Simulation summary

## C24H14O [P21]
r2SCAN+rVV10 results
EFG Vzz (O): 15.2 ×10²¹ V/m²
electric field gradient asymmetry η at the oxygen nucleus: 0.61
magnitude of the O quadrupole coupling constant: 9.43 MHz
highest-frequency O NQR line: 2.66 MHz

## Zn3P2S8 [P-4n2]
r2SCAN shifted to the HSE06 gap results
long-wavelength refractive index: 2.30
electronic dielectric constant: 5.31
n at 589 nm: 2.40
long-wavelength birefringence: 0.039
birefringence at 589 nm: 0.035
Abbe no.: 19

## Zn3(BO3)(PO4) [Cm]
r2SCAN shifted to the HSE06 gap results
long-wavelength refractive index: 1.70
electronic dielectric constant: 2.91
n at 589 nm: 1.72
long-wavelength birefringence: 0.016
birefringence at 589 nm: 0.017
Abbe no.: 65

## KBePaS4 [P2_1/m]
r2SCAN results
electron mass parallel to the a-axis: 4.5 m₀
b-axis electron effective mass: 11 m₀

## Na6PbO5 [I4mm]
r2SCAN results
slope of Eg versus pressure: 59.9 meV/GPa
calculated volumetric deformation potential of the energy gap: -4.04 eV
calculated aV (lowest direct gap): -4.04 eV
B: 67.5 GPa

## Ir3ZnGa2 [P4/mmm]
r2SCAN results
E_f: -0.43 eV atom⁻¹

## KLiRuF6 [P312]
r2SCAN results
calculated density: 3.17 g/cc

## CH5N7O3 [C2/c]
r2SCAN+rVV10 results
volume per atom: 9.1 Å^3/atom